{"formula": "chalcopyrite AgAlS2", "sg": "I-42d", "case": "Cl on S's site, in the growth that favours it most", "xc": "r²SCAN with HSE06 band edges", "formation energy E_f of the defect with charge +1 for a Fermi level at the top of the valence band [eV]": -0.61, "formation energy E_f of the defect with charge 0 for a Fermi level at the top of the valence band [eV]": 2.38, "formation energy E_f of the defect with charge -1 for a Fermi level at the top of the valence band [eV]": 5.40}
{"formula": "Tl2CeP2S7", "sg": "P21/c", "case": "(001) surface, ending in TlS over P", "xc": "r²SCAN+rVV10", "S surface-atom displacement along the outward normal, referenced to the slab center [Å]": -0.10, "Tl surface-atom displacement along the outward normal, referenced to the slab center [Å]": -0.64}